First-principles data

Ca13Bi3Se4I9 (space group R3) | r²SCAN | calculated band gap: 1.63 eV